{"compound": "substitutional defect In_W in an unsupported 2H-WS₂ sheet one monolayer thick", "method": "HSE", "remark": "such values missed their lab check", "double acceptor level (1-/2-) above E_v [eV]": 2.37, "double acceptor level (1-/2-) below E_c [eV]": -0.01, "ε(-1/-2) − E_vac [eV]": -3.74}
{"compound": "greenockite (cadmium sulphide)", "system": "Si_Cd defect", "method": "HSE06 + a hydrogenic model with r2SCAN's band mass", "double donor level (2+/1+) above E_v [eV]": 2.11, "double donor level (2+/1+) below E_c [eV]": 0.12, "donor level (1+/0) above E_v [eV]": 2.20, "donor level (1+/0) below E_c [eV]": 0.03}
{"compound": "alpha-quartz silicon dioxide", "system": "C_Si-Hᵢ pair, in its lowest form at each charge", "method": "r²SCAN", "remark": "not checked against measurements", "transition level (1+/1-) above E_v [eV]": 4.06, "pressure coefficient of the energy separation from the VBM up to the (+1/-1) level [meV/GPa]": 40, "pressure coefficient of E_C − ε(+1/-1) [meV/GPa]": 54}
{"compound": "3R-molybdenum disulphide", "space_group": "#160", "system": "Wᵢ defect", "method": "HSE", "remark": "a lower state may be missing; spin-orbit coupling matters here, and is left out; less sure for a partly filled d or f shell; this method missed its lab check", "double donor level (2+/1+) above E_v [eV]": 0.61, "double donor level (2+/1+) below E_c [eV]": 0.73, "donor level (1+/0) above E_v [eV]": 1.01, "donor level (1+/0) below E_c [eV]": 0.33}
{"compound": "cadmoselite (cadmium selenide)", "system": "Znᵢ defect", "method": "DD-RSH-CAM", "remark": "a lower state may be missing; the guest may have taken a host atom's site; spin-orbit coupling matters here, and is left out; this method missed its lab check", "transition level (2+/0) above E_v [eV]": 2.00, "transition level (2+/0) below E_c [eV]": 0.11}
{"compound": "substitutional defect C_Se in an unsupported InSe sheet one monolayer thick", "method": "rev-vdW-DF2", "remark": "a lower state was found; such values missed their lab check", "double donor level (2+/1+) above E_v [eV]": -0.40, "double donor level (2+/1+) below E_c [eV]": 1.87, "ε(+2/+1) − E_vac [eV]": -6.56}
{"compound": "sinoite (disilicon dinitride oxide)", "system": "Re_Si defect", "method": "r2SCAN with HSE06 band edges", "remark": "spin-orbit coupling matters here, and is left out; less sure for a partly filled d or f shell; an unsure finite-size correction; the host's gap may be too narrow", "triple acceptor level (2-/3-) above E_v [eV]": 5.63, "triple acceptor level (2-/3-) below E_c [eV]": 0.98}
{"compound": "1T-HfS2", "space_group": "P-3m1", "system": "Nb on Hf's site", "method": "HSE", "remark": "less sure for a partly filled d or f shell; this method missed its lab check", "donor level (1+/0) above E_v [eV]": 0.99, "donor level (1+/0) below E_c [eV]": 0.84, "acceptor level (0/1-) above E_v [eV]": 1.43, "acceptor level (0/1-) below E_c [eV]": 0.40}
{"compound": "alpha-aluminum oxide", "space_group": "#167", "system": "Ru_Al defect", "method": "HSE", "remark": "less sure for a partly filled d or f shell; an unsure finite-size correction; the host's gap may be too narrow", "transition level (1-/5-) above E_v [eV]": 7.76, "transition level (1-/5-) below E_c [eV]": 0.35}
{"compound": "substitutional vanadium at the Zr site in free-standing monolayer 1T-ZrSe₂", "method": "r2SCAN+rVV10+SOC", "remark": "a shallow level, mostly set by the cell's size; depends on the cell's size; such values missed their lab check", "acceptor level (0/1-) above E_v [eV]": 0.06, "acceptor level (0/1-) below E_c [eV]": 0.63, "ε(0/-1) − E_vac [eV]": -5.78}
{"compound": "2H-tungsten diselenide", "system": "Mg_W defect", "method": "G₀W₀@r2SCAN + r2SCAN+rVV10 relaxation energies", "remark": "not converged with the cell's size; not checked against measurements", "acceptor level (0/1-) above E_v [eV]": 0.34}
{"compound": "AsIn₄P₃", "space_group": "#215", "system": "Si_P defect, an ordered alloy", "method": "DD-RSH-CAM", "remark": "not converged with the cell's size; this method missed its lab check", "acceptor level (0/1-) above E_v [eV]": 0.14, "acceptor level (0/1-) below E_c [eV]": 1.04}
{"compound": "wurtzite GaN", "space_group": "P63mc", "system": "Sb on N's site, net spin 1 μB at charge +1 and 0 μB at charge 0", "method": "HSE", "donor level (1+/0) above E_v [eV]": 0.96, "donor level (1+/0) below E_c [eV]": 2.25}
{"compound": "hexagonal germania", "system": "Ruᵢ defect", "method": "DD-RSH-CAM", "remark": "a lower state may be missing; less sure for a partly filled d or f shell; the host's gap may be too wide; this method missed its lab check", "triple donor level (3+/2+) above E_v [eV]": 3.47, "triple donor level (3+/2+) below E_c [eV]": 5.20, "transition level (2+/0) above E_v [eV]": 5.84, "transition level (2+/0) below E_c [eV]": 2.83}
{"compound": "zinc blende GeSi", "system": "N_Si defect, an ordered alloy, in its lowest form at each charge", "method": "DD-r2SCAN", "remark": "the same atoms are lower as another defect; not checked against measurements", "acceptor level (0/1-) above E_v [eV]": 0.78, "pressure coefficient of the energy separation from the VBM up to the (0/-1) level [meV/GPa]": 19, "pressure coefficient of E_C − ε(0/-1) [meV/GPa]": -36}
{"compound": "α-Si3N4", "space_group": "P31c", "system": "Nb on Si's site, on the 6c site with 4 N neighbours at a mean 1.74 Å", "method": "DD-RSH-CAM", "remark": "less sure for a partly filled d or f shell; the carriers may be the host's own; a charge may not be stable; this method missed its lab check", "transition level (3-/4-) above E_v [eV]": 6.85, "transition level (3-/4-) below E_c [eV]": 0.40}
{"compound": "oxygen interstitial (O_i) in a-In-Ga-Zn-O with In:Ga:Zn = 1:3:6", "system": "at a site where it rests at charge 0 as a peroxide ion, with O bonded to Ga at 1.88 Å, Zn at 2.04 Å, and O bonded to Ga at 1.99 Å, Zn at 2.00 Å", "method": "HSE", "remark": "a learned potential made the glass; not checked against measurements, and a related check on crystals missed; one site in one model", "transition level (0/2-) above E_v [eV]": 1.53}
{"compound": "wurtzite aluminum nitride", "space_group": "#186", "system": "N_Al defect, net spin 0 μB at charge +2 and 1 μB at charge +1", "method": "HISS", "remark": "this method missed its lab check", "double donor level (2+/1+) above E_v [eV]": 1.62, "double donor level (2+/1+) below E_c [eV]": 4.99}
{"compound": "silicon-I", "system": "Pᵢ defect", "method": "DD-RSH-CAM", "remark": "a lower state may be missing; a charge may not be stable; this method missed its lab check", "donor level (1+/0) above E_v [eV]": 0.63, "donor level (1+/0) below E_c [eV]": 0.46, "acceptor level (0/1-) above E_v [eV]": 0.68, "acceptor level (0/1-) below E_c [eV]": 0.41}
{"compound": "periclase (magnesia)", "system": "Cd_Mg defect, in its lowest form at each charge", "method": "DD-r2SCAN", "remark": "not checked against measurements", "donor level (1+/0) above E_v [eV]": 1.07, "pressure coefficient of the energy separation from the VBM up to the (+1/0) level [meV/GPa]": 4, "pressure coefficient of E_C − ε(+1/0) [meV/GPa]": 60}
{"compound": "ceria (CeO2)", "space_group": "Fm-3m", "system": "Mo on Ce's site", "method": "r2SCAN with HSE06 band edges", "remark": "less sure for a partly filled d or f shell; r2SCAN misplaces the host's 4f levels; the host's gap may be too narrow", "transition level (2+/0) above E_v [eV]": 2.98, "transition level (2+/0) below E_c [eV]": 0.65}
{"compound": "Dy2O3", "space_group": "Ia-3", "system": "interstitial N", "method": "HSE", "remark": "a lower state may be missing; the guest may have taken a host atom's site; the host's gap may be too narrow; this method missed its lab check; 4f levels left out", "transition level (1-/3-) above E_v [eV]": 3.55, "transition level (1-/3-) below E_c [eV]": 1.92}
{"compound": "AlAs₄In₃", "space_group": "#215", "system": "Ti_Al defect, an ordered alloy", "method": "G₀W₀@r2SCAN + r2SCAN+rVV10 relaxation energies", "remark": "spin-orbit coupling matters here, and is left out; less sure for a partly filled d or f shell; not converged with the cell's size; not checked against measurements", "donor level (1+/0) above E_v [eV]": 1.00}
{"compound": "an adatom of Te on free-standing monolayer 2H-MoTe2", "method": "HSE", "remark": "the defect holds the carrier little better than the perfect sheet does; a charge is only barely stable; such values missed their lab check", "acceptor level (0/1-) above E_v [eV]": 1.52, "acceptor level (0/1-) below E_c [eV]": 0.05, "ε(0/-1) − E_vac [eV]": -3.70}